Calculated properties

compound & symmetry & system & method & result \\
\hline
Ti$_3$Mn$_2$Ru & P4/mmm & Mössbauer signal from 99Ru nuclei & r2SCAN & isomer shift at Ru nuclei with respect to a metallic Ru absorber 0.07 mm/s; eQV_zz(Ru) 0.04 mm/s; principal component of the electric field gradient at the ruthenium site 0.49 ×10²¹ V/m²; quadrupole asymmetry parameter for ruthenium 0.00 \\
BiRuSe & P2$_1$/c & Mössbauer signal from 99Ru nuclei & r2SCAN & isomer shift at Ru nuclei with respect to a metallic Ru absorber -0.59 mm/s; eQV_zz(Ru) -0.45 mm/s; principal component of the electric field gradient at the ruthenium site -5.75 ×10²¹ V/m²; quadrupole asymmetry parameter for ruthenium 0.19 \\
ScRuPdSn & F-43m & 99Ru Mössbauer spectrum & r2SCAN & isomer shift at Ru nuclei with respect to a metallic Ru absorber -0.51 mm/s; eQV_zz(Ru) 0.00 mm/s \\
Zr$_3$Co$_2$RuGa$_3$ & P-62m & Mössbauer signal from 99Ru nuclei & r2SCAN & isomer shift at Ru nuclei with respect to a metallic Ru absorber -0.34 mm/s; eQV_zz(Ru) 1.13 mm/s; principal component of the electric field gradient at the ruthenium site 14.6 ×10²¹ V/m²; quadrupole asymmetry parameter for ruthenium 0.00 \\
BiRuO$_4$ & C2/c & Mössbauer signal from 99Ru nuclei & r2SCAN & isomer shift at Ru nuclei with respect to a metallic Ru absorber 0.03 mm/s; eQV_zz(Ru) -0.22 mm/s; principal component of the electric field gradient at the ruthenium site -2.89 ×10²¹ V/m²; quadrupole asymmetry parameter for ruthenium 0.28 \\
ScZrNiRu & F-43m & Mössbauer signal from 99Ru nuclei & r2SCAN & isomer shift at Ru nuclei with respect to a metallic Ru absorber 0.19 mm/s; eQV_zz(Ru) -0.01 mm/s; principal component of the electric field gradient at the ruthenium site -0.182 ×10²¹ V/m²; quadrupole asymmetry parameter for ruthenium 0.00 \\
ZrRu$_2$Zn & P4/mmm & Mössbauer signal from 99Ru nuclei & r2SCAN & isomer shift at Ru nuclei with respect to a metallic Ru absorber -0.31 mm/s; eQV_zz(Ru) -0.55 mm/s; principal component of the electric field gradient at the ruthenium site -7.08 ×10²¹ V/m²; quadrupole asymmetry parameter for ruthenium 0.30 \\
Ca$_2$Ru$_2$BP$_2$ & C2/m & Mössbauer signal from 99Ru nuclei & r2SCAN & isomer shift at Ru nuclei with respect to a metallic Ru absorber -0.12 mm/s; eQV_zz(Ru) 0.36 mm/s; principal component of the electric field gradient at the ruthenium site 4.66 ×10²¹ V/m²; quadrupole asymmetry parameter for ruthenium 0.09 \\
SrRu$_2$Ga$_3$ & Cmcm & Mössbauer signal from 99Ru nuclei & r2SCAN & isomer shift at Ru nuclei with respect to a metallic Ru absorber -0.43 mm/s; eQV_zz(Ru) -0.79 mm/s; principal component of the electric field gradient at the ruthenium site -10.2 ×10²¹ V/m²; quadrupole asymmetry parameter for ruthenium 0.13 \\
Ru$_2$RhAl$_3$ & P4/mmm & Mössbauer signal from 99Ru nuclei & r2SCAN & isomer shift at Ru nuclei with respect to a metallic Ru absorber -0.40 mm/s; eQV_zz(Ru) 0.08 mm/s; principal component of the electric field gradient at the ruthenium site 1.03 ×10²¹ V/m²; quadrupole asymmetry parameter for ruthenium 0.00 \\